aqueous half-reaction [Cu(C2H3N3)2(H2O)3]²⁺ + e⁻ ⇌ [Cu(C2H3N3)2]⁺ + 3 H2O, ligand, in any protonation state: 1,2,4-triazole by PBE0-D3(BJ)/SMD//B3LYP-D4 with no outer waters and a literature proton hydration energy (remark: the same calculation in ωB97M-V/SMD missed its lab check; the method's mean absolute error on like measurements is 0.38 V) → standard reduction potential E° versus the standard hydrogen electrode 0.80 V
the aqueous half-reaction [CrO2Cl2(H2O)2] + 3 H⁺ + 3 e⁻ ⇌ [CrCl2(OH)(H2O)3] by PBE0-D3(BJ)/SMD//B3LYP-D4 with no outer waters (remark: the same calculation in ωB97M-V/SMD missed its lab check; the method's mean absolute error on like measurements is 0.38 V) → standard reduction potential E° versus the standard hydrogen electrode 1.66 V
the aqueous half-reaction [WO(OH)2(H2O)3]²⁺ + e⁻ ⇌ [WO(OH)2(H2O)3]⁺ by PBE0-D3(BJ)/SMD//B3LYP-D4 with 12 explicit outer waters (remark: the method's mean absolute error on like measurements is 0.19 V) → standard reduction potential E° versus the standard hydrogen electrode -0.05 V
the aqueous half-reaction [MoO2(OH)2(H2O)] + e⁻ ⇌ [MoO(OH)4]⁻ by PBE0-D3(BJ)/SMD//B3LYP-D4 with 12 explicit outer waters (remark: the method's mean absolute error on like measurements is 0.19 V) → standard reduction potential E° versus the standard hydrogen electrode 0.01 V
aqueous half-reaction [RuO3(OH)(H2O)]⁻ + H2O + 2 H⁺ + 2 e⁻ ⇌ [Ru(OH)5(H2O)]⁻ by r²SCAN-D4/SMD//B3LYP-D4 with no outer waters (remark: the same calculation in ωB97M-V/SMD missed its lab check; the method's mean absolute error on like measurements is 0.26 V) → standard reduction potential E° versus the standard hydrogen electrode 0.54 V
aqueous half-reaction [RuO2(OH)(H2O)2]⁺ + H2O + 2 e⁻ ⇌ [Ru(OH)5(H2O)]⁻ by ωB97M-V/C-PCM//B3LYP-D4 with no outer waters and a literature proton hydration energy (remark: the same calculation in ωB97M-V/SMD missed its lab check; a closed shell was kept, though an open one is lower) → standard reduction potential E° versus the standard hydrogen electrode 1.31 V
aqueous half-reaction [MoO2Cl2(OH)]²⁻ + H2O + H⁺ + e⁻ ⇌ [MoCl2(OH)4]²⁻ by LC-ωPBE-D3(BJ)/SMD//B3LYP-D4 with no outer waters (remark: the same calculation in ωB97M-V/SMD missed its lab check; the method's mean absolute error on like measurements is 0.44 V) → standard reduction potential E° versus the standard hydrogen electrode -0.02 V
the aqueous half-reaction [Cu(NH3)3(H2O)2]²⁺ + e⁻ ⇌ [Cu(NH3)3(H2O)]⁺ + H2O by ωB97M-V/SMD//B3LYP-D4 with 12 explicit outer waters (remark: the method's mean absolute error on like measurements is 0.19 V) → standard reduction potential E° versus the standard hydrogen electrode 0.02 V